First-principles data

We ran r2SCAN+rVV10 on Te₆ICl₂ in C2/m and found that its crystal density is 5.01 g/cm³, its energy above the convex hull of competing phases is 46 meV per atom and its crystal binding energy relative to isolated atoms is 2.33 eV per atom.
When β-lithium gallate is calculated with PBE, the G is 47 GPa and the Young's modulus of elasticity is 120 GPa.